{"compound": "orthorhombic Sn₄As₃S", "space_group": "Cmmm", "system": "neutral B at an interstitial site, 32-atom supercell", "method": "vdW-DF2", "density of states within about 0.4 eV of the Fermi level [states/eV per atom]": 0.377}